Simulation summary

KHF₂ (space group I4/mcm, no. 140), uniaxially strained by +1.5% along [100] by DFT (LDA) (remark: doubtful) -> directional harmonic mean hole mass ⟨1/m_h*⟩⁻¹ 4.538 m₀
Ba2TiSnO6 (space group Fm-3m) by MACE-MPA-0+D3(BJ) (machine-learned potential) -> ΔH_f -2.89 eV per atom
PbSi3C2Ge2 (space group Cm) by DFT (PBEsol) -> ΔH_f 0.33 eV per atom
PtBrCl (space group Cc, no. 9), biaxially strained by +1.5% in the (010) plane, cell otherwise fixed by DFT (LDA) -> calculated band-gap energy 0.31 eV